## TiNbSnC (space group #186), at the lattice parameters of TiNbGaC
r2SCAN results
phonon contribution to the basal-plane electrical resistivity at 300 K: 13.18 micro-ohm cm
c-axis ρe-ph at 300 K: 41.56 micro-ohm cm
total EPC strength λ: 0.399
electronic MFP λe (T = 300 K): 8.715 nm

## TaNb5N6 (space group #189)
r2SCAN results
phonon contribution to the basal-plane electrical resistivity at 300 K: 25.30 micro-ohm cm
c-axis ρe-ph at 300 K: 17.68 micro-ohm cm
total EPC strength λ: 0.185
electronic MFP λe (T = 300 K): 13.34 nm